Computed values

When an O atom (bonded to 2 In and 1 Ga; 2.30 Å from the defect) at interstitial H (charge -1; as H on metal; nearest metals Ga at 1.7 Å, In at 1.9 Å, Ga at 3.0 Å, In at 3.2 Å and In at 3.4 Å) in In-Ga-O in the amorphous phase (In:Ga at. ratio 2:1) is calculated with r2SCAN (remark: such values missed their lab check; a learned potential made the glass; the structure isn't a minimum in HSE06; usually not the lowest form at this charge), the quadrupole coupling C_Q of ¹⁷O is 6.13 MHz and the field-gradient asymmetry η is 0.59.
We ran RPBE//r2SCAN+rVV10 on the reaction As4(g) → As4* (adsorption of a growth species) on clean Si(111)-2×2 with adatoms (1.54 nm² cell) (remark: not checked against measurements; includes a rearrangement of the surface) and found that its adsorption energy (negative if bound) is -0.42 eV.
When the etch step *OH + *OH → *O + H2O(g) (H2O forming from OH and a neighbouring OH; once the site has reacted with 2 HF) on adsorbate-free β-Ga₂O₃(010) (1.37 nm² cell) is calculated with RPBE//r2SCAN+rVV10 (remark: not checked against measurements; a higher saddle may lie on the way; the initial surface may have a lower form; the saddle covers only a later part of the step; the surface is metastable, as it has a lower form), the activation barrier is 1.65 eV.
When the point defect Be_Os in cubic OsAl (space group Pm-3m) is calculated with PBEsol on r2SCAN geometries (remark: not checked against measurements), the solution energy (against bulk Be and bulk Os) is 0.72 eV.
When a Ga atom (bonded to 4 O; 3.53 Å from the defect) at interstitial H (charge +1; as a hydroxyl; nearest metals Ga at 2.4 Å, In at 2.8 Å, Ga at 2.8 Å, Ga at 3.0 Å and In at 3.1 Å) in amorphous In-Ga-Zn oxide (In:Ga:Zn = 1:4:1) is calculated with r2SCAN (remark: such values missed their lab check; a learned potential made the glass), the quadrupole coupling C_Q of ⁷¹Ga is 15.8 MHz and the field-gradient asymmetry η is 0.52.
When an O atom (neighbours Zn at 2.04 Å (which has 4 O), In at 2.11 Å (5 O), In at 2.15 Å (6 O), In at 2.20 Å (5 O)) in low-density a-InGaZnO₄ (ρ = 4.75 g/cm³) (defect-free, quenched sample 5, 1 eV broadening, energy scale calibrated to ZnO's measured peak) is calculated with r2SCAN with half a core hole (remark: not checked against measurements; a learned potential made the glass), the peak cross-section of the O K-edge absorption (1st of 3 peaks) is 0.97 Mb, the peak cross-section of the O K-edge absorption (2nd of 3 peaks) is 0.95 Mb and the peak cross-section of the O K-edge absorption (3rd of 3 peaks) is 0.88 Mb.
When an H atom (neighbours Zn at 1.66 Å (which has 3 O), Zn at 1.78 Å (3 O); nearest O at 2.54 and 2.60 Å) at an O vacancy holding one H (charge -1; as H on metal; the missing O was bonded to 2 Ga and 1 Zn; nearest metals Ga at 1.5 Å, Ga at 1.7 Å, Zn at 2.1 Å, Zn at 3.2 Å and Zn at 3.4 Å) in a-In–Ga–Zn–O with cation ratio In:Ga:Zn = 1:1:2 is calculated with HSE06 on r2SCAN geometries (remark: such values missed their lab check, which had only other elements; a learned potential made the glass; metals trap two of the electrons, and in HSE06 such forms are almost never as stable as charge +1; the sign means little, as η is near 1), the quadrupole coupling C_Q of ²H is 0.039 MHz and the field-gradient asymmetry η is 0.92.
When interstitial O in amorphous In-Zn-O with an In/Zn atomic ratio of 2/1 (at a site where it rests at charge 0 as a peroxide ion, with O bonded to Zn at 2.02 Å, In at 2.31 Å, and O bonded to In at 2.12 Å, Zn at 2.15 Å, Zn at 2.16 Å) is calculated with r2SCAN (remark: a learned potential made the glass; not checked against measurements, and a related check on crystals missed; a single hole may be bound too weakly; one site in one model; includes a lasting rearrangement of the glass; a lower form of another sort isn't counted), the transition level below conduction band (-1/-2) is 0.63 eV and the transition level above valence band (-1/-2) is 0.15 eV.
When CH₃OH* decomposition to CH₃O* + H* over Mo(110) in the presence of coadsorbed ethylcyclopentadienyl (EtCp) at 2.3 nm⁻² (1.75 nm² cell) is calculated with RPBE//rev-vdW-DF2, the reverse activation barrier from the separately adsorbed products is 1.50 eV and the energy of the transition state relative to the gas-phase reactant is 0.91 eV.
We ran B3LYP-D4/C-PCM on the second transition state in the aqueous cleavage of the Ge-F bond of Ge(OH)3-F by F⁻ (3 further explicit waters, etchant at 1 mol/L, associative path; at this point: Ge-F breaks) and found that its Ge-F distance (bond to the leaving group) is 2.769 Å and its magnitude of the imaginary frequency is 89 cm-1.
When oxygen vacancy near the HfO₂/Ge(001) interface (2.4 Å into the amorphous HfO2 from interface 1, the upper (001) face of Ge against HfO2, total charge +1, reaction: H in the O vacancy → the vacancy + H on a nearby anion) is calculated with HISS (remark: one path at one site in one model; the vacancy has moved by the end; not checked against measurements), the reaction energy (final less initial state) is -0.58 eV.
When a Ga atom (neighbours O at 1.85, 1.89, 1.96 and 2.24 Å; H at 1.60 Å; nearest metal Ga at 2.89 Å; 1.6 Å from the defect) at an O vacancy holding one H (charge +1; as H on metal; the missing O was bonded to 2 Ga and 1 Zn; nearest metals Ga at 1.8 Å, Zn at 2.0 Å, Ga at 3.1 Å, Ga at 3.5 Å and Zn at 3.6 Å) in Ga-Zn-O in the amorphous phase (Ga:Zn at. ratio 1:1) is calculated with HSE06 ΔSCF on r2SCAN geometries (remark: not checked against measurements; a learned potential made the glass; without the cell's charged background, about 0.2 eV higher per unit of positive charge), the core-level Ga 2p binding-energy shift (relative to its element's mean in the defect-free film) is 0.27 eV.
We ran ωB97X-D3(BJ) on the gas-phase ligand-exchange reaction Nb(CH₃O)₅ + Zn(C₂H₅)₂ → Nb(C₂H₅)(CH₃O)₄ + Zn(C₂H₅)(CH₃O) and found that its Nb-O distance (reacting bond in the first reactant) is 1.90 Å, its Nb-O Mayer bond order (reacting bond in the first reactant) is 0.96, its Hirshfeld charge on the Nb in the first reactant is 1.00 e, its Zn-C distance (reacting bond in the second reactant) is 1.96 Å, its Zn-C Mayer bond order (reacting bond in the second reactant) is 0.97 and its Hirshfeld charge on the Zn in the second reactant is 0.48 e.
When Al_Hf-F_O in o-HfO₂ (space group Pca2₁) (charge +1, spin 1/2, on the O site with 3 Hf at a mean 2.10 Å, about C1 symmetry) is calculated with r2SCAN on HSE06 geometries (remark: a lower, rearranged state exists; the electron may be partly the host's own), the net spin on all the Al atoms is -0.01 electrons, the net spin on all the F atoms is 0.00 electrons, the net spin on all the Hf atoms is -0.01 electrons and the net spin on all the O atoms is 1.03 electrons.
We ran HSE06-D3(BJ)//r2SCAN+rVV10 on the etch step (*Ge)GeCl3 + H(g) → *Ge• + GeHCl3(g) (H• breaking the last Ge-Ge back bond; once the site has reacted with 2 Cl2) on Si0.5Ge0.5(100)-(2×1), with one Cl on each dimer atom (at a site with one Ge that starts bonded to Cl at 2.17, Cl at 2.17, Cl at 2.19 and Ge at 2.57 Å, whose 2.57 Å bond breaks, 1.22 nm² cell) (remark: this method missed its lab check on barriers; a lower path may exist; includes the strain of a crowded layer; one random arrangement of the alloy; semilocal DFT tends to lower or remove radicals' barriers) and found that its activation barrier (from the adsorbed state) is 0.35 eV, its transition-state energy (relative to the separated reactants) is 0.32 eV and its overall barrier (largest rise from any state to a later one, desorption included) is 0.42 eV.
When Mg_Zr-Ta_Zr in baddeleyite (ZrO₂) (charge -2, spin 1/2, about C1 symmetry, nucleus: O with 1 Zr at 1.98 Å, 1 Ta at 2.00 Å and 1 Mg at 2.16 Å, 2.0 Å from the atom with the most spin) is calculated with HSE06, the net p spin on the atom (in its PAW sphere) is -0.004 electrons.
When Ta_Hf-Y_Zr in ordered Hf₀.₅Zr₀.₅O₂ (space group Pc) (polar orthorhombic phase, Hf and Zr in alternate (001) planes, charge +1, spin 1/2, about C1 symmetry, nucleus: Zr with 7 O at 1.98 to 2.32 Å, 3.1 Å from the atom with the most spin) is calculated with HSE06 (remark: a lower, rearranged state exists), the quadrupole coupling eQVzz/h of ⁹¹Zr is 30.2 MHz, the field-gradient asymmetry η is 0.85, the net spin on the atom (in its Voronoi cell) is -0.006 electrons, the net s spin on the atom (in its PAW sphere) is -0.001 electrons and the net d spin on the atom (in its PAW sphere) is -0.004 electrons.
We ran r2SCAN+rVV10 on the reaction Zr(NMe2)3* + F* + Ga(NMe2)3(g) → Zr(NMe2)4* + GaF(NMe2)2(g) at a top Zr atom (originally bonded to 6 F) on (-111) crystal plane of beta-phase ZrF₄, as a surface (1.80 nm² cell) (remark: not checked against measurements; a state may be metastable) and found that its reaction energy of the ligand's uptake is 0.65 eV.
We ran r2SCAN on the point defect Ptᵢ in alpha-Al₂O₃ (space group R-3c) (net spin 0 μB at charge 0 and 1 μB at charge -1, in a metastable form at charge 0) (remark: one charge is never the lowest (negative U)) and found that its mass-weighted displacement ΔQ between the charge states (0/-1) is 7.77 amu^½ Å and its largest displacement of an atom between the charge states (0/-1) is 0.61 Å.
When an O atom (bonded to 1 Ga and 3 Zn; to 2 Ga and 3 Zn without the defect; 2.43 Å from the defect) at an O vacancy holding two H (charge 0; as two H on metals; the missing O was bonded to 2 Ga and 2 Zn; nearest metals Zn at 1.7 Å, Ga at 2.0 Å, Ga at 2.2 Å, Zn at 2.4 Å and Zn at 3.5 Å) in amorphous Ga-Zn oxide (Ga:Zn = 2:1) is calculated with LAK on r2SCAN geometries (remark: such values missed their lab check; a learned potential made the glass), the quadrupole coupling C_Q of ¹⁷O is -2.37 MHz.
We ran HSE06 on interstitial N in wurtzite ZnO (space group P63mc) (charge 0, spin 1/2, about Cs symmetry, nucleus: Zn with 1 N at 1.94 Å and 3 O at 1.97 to 1.99 Å, 1.94 Å from the atom with the most spin) and found that its quadrupole coupling eQVzz/h of ⁶⁷Zn is -13.0 MHz, its field-gradient asymmetry η is 0.31, its net spin on the atom (in its Voronoi cell) is 0.010 electrons, its net s spin on the atom (in its PAW sphere) is -0.006 electrons, its net p spin on the atom (in its PAW sphere) is -0.005 electrons and its net d spin on the atom (in its PAW sphere) is 0.015 electrons.
We ran HSE06 on the point defect Pdᵢ in orthorhombic ordered Mg₀.₅Zn₀.₅O (space group Pmc2₁) (an ordered alloy) and found that its distance from the Pd atom to its nearest neighbour, O (charge +3) is 2.02 Å, its distance from the Pd atom to its nearest neighbour, O (charge +2) is 2.13 Å, its distance from the Pd atom to its nearest neighbour, O (charge +1) is 2.01 Å and its distance from the Pd atom to its nearest neighbour, O (charge 0) is 2.01 Å.
We ran r2SCAN on Co grain-boundary diffusion in the Σ = 11 (332)[1-10] symmetric tilt GB of FCC Cu (remark: this method missed its lab check) and found that its energy of the substitutional Co above the most stable state of Co there is 0.00 eV, its energy of the pair of substitutional Co and a vacancy on Cu sites above the most stable state of Co there is 0.57 eV and its energy of the Co interstitial or interstitialcy above the most stable state of Co there is 0.75 eV.
When F_O in amorphous In-Zn oxide (In:Zn = 1:5) (at an O site originally bonded to Zn at 1.96 Å, Zn at 1.98 Å, Zn at 2.00 Å, In at 2.23 Å) is calculated with HSE06 (relaxed in HSE06) (remark: a learned potential made the glass; not checked against measurements; one site in one model), the Fermi level, counted upwards from the conduction band minimum, at which the ion takes two electrons and parts into a neutral O vacancy and a distant ion (charge +1) is 0.95 eV.
We ran r2SCAN on defect complex of an oxygen vacancy and an added hydrogen atom near the a-Al₂O₃/a-SiO₂ heterointerface (2.1 Å into the amorphous Al2O3 from interface 1) (remark: one site in one model; the passivant doesn't stay bonded at the defect; an unsure charge correction; its depth differs with its charge; the same calculation in HSE06 missed its lab check) and found that its transition level above valence band of amorphous Al2O3 (+3/+1) is 1.34 eV.
We ran r2SCAN on r2SCAN+rVV10 geometries on the reaction Se-Se + HBr → Se-Br + H-Se of one molecule with one Se-Se bond in glassy GeSe₂ (lowest found in a search over such bonds) (remark: the same calculation in r2SCAN+rVV10 missed its lab check on reaction energies; a learned potential made the glass) and found that its reaction energy (from the free gas and the empty glass, negative if favourable) is 0.17 eV.
We ran TASK on a normal C–C bond with one extra F close to the SiO₂/4H-SiC interface on the polar faces (model 4) (1.1 Å into the 4H-SiC from interface 1, the Si face, (0001), of 4H-SiC against SiO2) (remark: one site in one model; a metastable level in HSE06; the passivant doesn't stay bonded at the defect; the defect moves or rebonds away from this site; its depth differs with its charge; the same calculation in HSE06 missed its lab check) and found that its transition level above valence band of 4H-SiC (0/-1) is 0.50 eV.
We ran LDA on zinc blende AlN co-doped with 12.5% Sr and 12.5% Si on the cation sites (stress-free, one quasi-random Al36Sr6Si6N48 cell) (remark: not checked against measurements) and found that its energy relative to the wurtzite phase is 27.4 meV per formula unit.
When atomic H adsorbed on Ir(111) precovered with 2.5 hfac per nm² (1.61 nm² cell, hfac: hexafluoroacetylacetonate) is calculated with rev-vdW-DF2 (remark: this method missed its lab check on clean surfaces), the formation energy (against H2(g)) is -0.46 eV.
We ran ωB97M-V//ωB97X-D3(BJ) on the gas-phase protolysis Ti(CH3)Cl3 + (CH3)2NNH2 → Ti(CH3N(CH3)NH)Cl3 + CH4 (remark: this method missed its lab check on activation energies) and found that its activation enthalpy at 298 K (from separated reactants, singlet path) is 41.7 kJ/mol.
We ran r2SCAN on tetragonal CuAl₂ (space group I4/mcm) (C16 structure, in tension along [110], other stresses relaxed) (remark: the structure may change to another form before the highest stress; past the first instability in r2SCAN) and found that its shortest Al-Al distance (among the unstrained crystal's neighbours, at the highest stress) is 2.65 Å, its longest Al-Al distance (among the unstrained crystal's neighbours, at the highest stress) is 3.36 Å, its shortest Cu-Al distance (among the unstrained crystal's neighbours, at the highest stress) is 2.55 Å, its longest Cu-Al distance (among the unstrained crystal's neighbours, at the highest stress) is 2.96 Å, its shortest Cu-Cu distance (among the unstrained crystal's neighbours, at the highest stress) is 2.38 Å and its longest Cu-Cu distance (among the unstrained crystal's neighbours, at the highest stress) is 2.38 Å.
When oxygen interstitial close to the amorphous Al₂O₃/amorphous InGaZn₄O₇ interface (4.3 Å into the amorphous InGaZn4O7 from interface 1, bonded to 1 Ga + 1 In + 2 Zn at charge 0, bonded to 2 Al + 1 In + 1 Zn at charge -2) is calculated with HSE06 (remark: one site in one model; its depth differs with its charge), the net spin moment (charge state -2) is 0.00 μB, the length of the O atom's shortest bond, to Al (charge state -2) is 1.872 Å and the intrinsic atomic orbital (IAO) charge of the O atom (charge state -2) is -0.98 e.